Simulation summary

ωB97X-D3(BJ) run on gaseous RhCp(vtms)(CO), name: carbonyl(cyclopentadienyl)(vinyltrimethylsilane)rhodium finished: ZPE = 6.831 eV
HSE run on β-Si₃N₄, complex of a nitrogen vacancy and carbon substituting for nitrogen, on the N site with 3 Si neighbours at a mean 1.73 Å and the N site with 3 Si neighbours at a mean 1.74 Å, net spin 0 μB at charge 0 and 1 μB at charge -1 (remark: such energies were too low in their lab check) finished: vertical emission energy for radiative capture of an electron by the defect in charge state 0 = 0.67 eV, E_abs for electron photoemission to the conduction band from q = -1 (vertical) = 3.40 eV, vertical emission energy for radiative capture of a hole by the defect in charge state -1 = 2.37 eV, E_abs for hole photoemission to the valence band from q = 0 (vertical) = 5.10 eV
r²SCAN run on amorphous In-Ga-Zn oxide (In:Ga:Zn = 1:4:1), 11 non-hydroxyl O atoms (those within 4 Å of the defect) at interstitial H (charge -1; as a hydroxyl; nearest metals Ga at 2.4 Å, Ga at 2.5 Å, In at 2.5 Å, Ga at 3.3 Å and Ga at 3.5 Å) (remark: not checked against measurements; a learned potential made the glass; the structure isn't a minimum in HSE06; metals trap two of the electrons, and in HSE06 such forms are almost never as stable as charge +1; includes a lasting rearrangement of the glass; without the cell's charged background, about 0.2 eV higher per unit of positive charge) finished: mean O 1s ΔBE (initial state, same atoms, defective minus defect-free) = -0.16 eV
r²SCAN run on amorphous indium gallium zinc oxide with an atomic ratio of In:Ga:Zn = 2:3:1, O atom (of a hydroxyl; neighbours Ga at 2.03 Å (which has 5 O), Ga at 2.05 Å (6 O), Ga at 2.28 Å (6 O); H at 0.978 Å; 0.98 Å from the defect) at interstitial H (charge +1; as a hydroxyl; nearest metals Ga at 2.4 Å, Ga at 2.5 Å, In at 2.7 Å, Ga at 2.9 Å and Ga at 3.0 Å) (remark: not checked against measurements; a learned potential made the glass; without the cell's charged background, about 0.2 eV higher per unit of positive charge; with the core hole its sign may differ) finished: initial-state O 1s binding energy relative to the average for oxygen in the defect-free film = 0.64 eV, initial-state ΔBE(O 1s) vs. the same atom without the defect = 1.55 eV
B3LYP-D4/C-PCM with no outer waters run on aqueous-phase [Co(C₁₀H₈N₂)(H₂O)₄]2+, octahedral, quartet, ligand bound by 2 ring N; ligand, in any protonation state: 2,2′-bipyridine finished: highest harmonic vibrational frequency = 3832 1/cm
binary-encounter-Bethe (BEB) theory on G0W0 levels//ωB97X-D3(BJ) run on gaseous TiF3(NH3), name: amminetrifluorotitanium (remark: not checked against measurements) finished: total cross section for ionization by electron impact at 8 eV = 0.00829 Å², total cross section for ionization by electron impact at 10 eV = 0.0995 Å², total cross section for ionization by electron impact at 12 eV = 0.187 Å², total cross section for ionization by electron impact at 15 eV = 0.567 Å², total cross section for ionization by electron impact at 20 eV = 2.39 Å², total cross section for ionization by electron impact at 30 eV = 5.43 Å²
r2SCAN with HSE06 band edges run on ordered Hf₀.₅Zr₀.₅O₂ (Cmmm), rhenium substituting for zirconium, with the pure elements as reservoirs (remark: not checked against measurements) finished: formation energy with the Fermi level at midgap = 6.98 eV, equilibrium charge state for a mid-gap Fermi level = 0.00 e
LAK on r2SCAN geometries run on amorphous indium gallium zinc oxide with an atomic ratio of In:Ga:Zn = 2:1:3, O atom (bonded to 2 In and 1 Zn; 3.78 Å from the defect) at interstitial H (charge -1; as a hydroxyl; nearest metals Zn at 2.5 Å, Zn at 2.5 Å, In at 2.7 Å, Ga at 2.7 Å and Zn at 3.2 Å) (remark: such values missed their lab check; a learned potential made the glass; it may ionize in a larger cell; metals trap two of the electrons, and in HSE06 such forms are almost never as stable as charge +1) finished: oxygen-17 quadrupolar coupling C_Q = 4.65 MHz
GGA-PBEsol run on a single Mg adatom on bare wurtzite ZnO(10-10), unreacted with the surface (remark: the same calculation in r2SCAN+rVV10 missed its lab check; rests on an intact structure that is metastable against reacting with the surface) finished: atomic binding energy to the surface, referenced to the atom in vacuum (positive if bound) = 1.97 eV
HSE06 on r2SCAN geometries run on amorphous In-Ga-Zn oxide (In:Ga:Zn = 3:2:1), O atom (bonded to 1 In, 2 Ga and 1 Zn; 3.51 Å from the defect) at interstitial H (charge -1; as H on metal; nearest metals In at 1.8 Å, Ga at 2.5 Å, Zn at 2.7 Å, In at 3.0 Å and Ga at 3.1 Å) (remark: such values missed their lab check; a learned potential made the glass; usually not the lowest form at this charge) finished: oxygen-17 quadrupolar coupling C_Q = -2.82 MHz
r²SCAN run on heavily Mo-doped In₂O₃ (Ia-3) with 1.56% substitution on the In sublattice (4.8×10²⁰ cm⁻³), periodic array of neutral dopants, site beside 6 O, at the undoped r2SCAN lattice, site symmetry -3 (remark: not checked against measurements; another form is close in energy, and other methods may prefer it; dopant states pin the Fermi level, so the carrier count is an estimate) finished: (E_F − E_CBM)_SOC − (E_F − E_CBM)_noSOC for the rigid-band pristine host with the same number of electrons = -0.001 eV
PBEsol on rescaled r2SCAN geometries (VASP) run on hexagonal cadmium selenide (CdSe) (P6₃mc), Ag_Cd at the (0001) I2 stacking fault, charge -1 (remark: not checked against measurements; uncertain by about 0.01 eV from the potential step across the fault) finished: dopant segregation energy at the site closest to the fault plane, taken from the side of the polar fault with the lower dopant energy, negative values meaning segregation is favored = 0.010 eV, dopant segregation energy at the most favorable site near the fault, taken from the side of the polar fault with the lower dopant energy, negative values meaning segregation is favored = -0.003 eV
PBEsol on HSE06 geometries run on alpha-Al₂O₃ (R3̄c), complex of hafnium substituting for aluminum and calcium substituting for aluminum, charge +2, spin 1, about C1 symmetry, nucleus: Al with 6 O at 1.79 to 2.20 Å, 2.2 Å from the atom with the most spin finished: ²⁷Al C_Q = -6.80 MHz, Voronoi spin population of the atom = -0.002 electrons
ωB97M-V//r2SCAN+rVV10 run on pyridine adsorbed on fluorinated bixbyite In2O3(111), with 10.1 F per nm², coverage 0.56 per nm², intact (remark: not checked against measurements; one of several forms of this termination) finished: adsorption energy, defined as E(adsorbate/surface) − E(surface) − E(free adsorbate) = -1.75 eV
r²SCAN run on interstitial-type O defect near the boundary of non-crystalline SiO₂ on non-crystalline InGaZnO₄, 4.7 Å into the amorphous InGaZnO4 from interface 1, bonded to 1 In + 1 O + 1 Zn at charge +2, bonded to 1 Ga + 1 In + 1 Zn at charge -2 (remark: one site in one model; the glass itself may hold the carrier; not converged with the cell's size; its depth differs with its charge; the same calculation in HSE06 missed its lab check) finished: (+2/+1) charge transition level above the a-InGaZnO₄ VBM = 0.08 eV, (+1/0) charge transition level above the a-InGaZnO₄ VBM = 0.25 eV
optB86b-vdW on r2SCAN geometries run on cubic Ta (Im3̄m), substitutional zinc (remark: not checked against measurements) finished: E_sol(Zn) vs. bulk Zn = 0.48 eV